Calculated properties

1. C$_{7}$H$_{5}$N$_{5}$ (space group P2$_{1}$/m, No. 11): r²SCAN+rVV10 shifted to the HSE06 gap direct absorption onset at α = 1 μm⁻¹ 4.48 eV, calculated excess of the optical onset over the energy gap 0.15 eV, direct absorption onset at α = 10 μm⁻¹ 4.52 eV, direct absorption coefficient at 589 nm 0.00 per μm, theoretical maximum power conversion efficiency of a 0.5 μm thick solar cell from direct absorption 0.0 %